crystal & symmetry & case & measured & theory & remark & CBM effective mass [m₀] \\
\hline
wurtzite H4NF & - & ε_biax = -0.5% in the (0001) plane & - & DFT-LDA & - & 0.62 \\
ordered MoTe0.5S1.5 & Cm, #8 & - & - & optB88-vdW & doubtful & 0.58 \\
cubic perovskite TiBaO3 & - & - & TiBaO3 (P4mm): electron mass = 6.5 m_e & DFT (PBEsol) & - & 0.56 \\
InAlO3 & R3m & - & - & DFT-LDA & - & 0.17 \\
TiO2 & P3_221, #154 & - & TiO2 (anatase, I41/amd): electron mass = 1 m_e (single crystal) & DFT (PBE) & - & 1.20 \\
Sn2CaPbO6 & P4/mmm, #123 & - & - & DFT-LDA & - & 0.26 \\
willemite-II Si3N4 & I-43d & +1.5% uniaxial strain along [111] & Si3N4 (amorphous): electron mass = 0.5 m_e (film, approximate value) & PW91 & doubtful: the k-points may have missed a band edge, or a crossing of bands & 0.82 \\
Al2Cs2SO3 & R-3m, #166 & - & - & DFT-LDA & - & 0.33 \\
GaB2N2P & P3m1, #156 & under 4 GPa pressure & - & GLLB-SC & - & 0.32 \\
ordered Mg0.875Zn0.125O & P2/m, #10 & [100]–[010] shear strain: +1.2% & - & DFT (PBEsol) & - & 0.34 \\
Ga2InP3 & I-4m2, #119 & [100]–[001] shear strain: +4.5% & - & PBE+D3(BJ) & doubtful & 0.19 \\
K5AuO2I2 & Pbam & - & - & WC & - & 0.68 \\
InAlN2 & P3m1 & +0.75% uniaxial strain along [1-100] & - & DFT (PBEsol) & - & 0.14 \\
Al2GaP2Sb & Imm2, #44 & - & - & r2SCAN meta-GGA & - & 0.20 \\
YGaIn2N4 & Pm, #6 & under 6 GPa pressure & - & optB88-vdW & - & 0.13 \\
ZrHfSiO6 & P2 & at 2 GPa & - & optB88-vdW & - & 0.60 \\
AlGa2PAs2 & Imm2, #44 & ε_biax = -1% in the (001) plane & - & mBJ & doubtful & 0.36 \\
ordered GaSe0.5S0.5 & R3m, #160 & [1-100]–[0001] shear strain: +2.25% & - & r2SCAN+D3(BJ) & doubtful & 0.40 \\
ordered CdAl0.5In1.5O4 & R-3m, #166 & ε_biax = +3.6% in the (0001) plane & - & DFT-LDA & - & 0.14 \\
AlInS3 & Cm, #8 & - & - & SCAN & doubtful & 0.52 \\
In2BP2As & Imm2, #44 & - & - & PBEsol+D3 & doubtful: the gap is so narrow that the bands may be inverted & 0.29 \\
Na2WO4 & Fd-3m & -4.5% uniaxial strain along [111] & - & r2SCAN meta-GGA & doubtful & 5.01 \\
ordered Sn0.5Ge0.25Si0.25O2 & Cmm2, #35 & - & - & PBE+D3(BJ) & - & 0.20 \\
HfGeSi2O8 & Imm2, #44 & ε_biax = -1% in the (001) plane & - & DFT (PBEsol) & - & 0.38 \\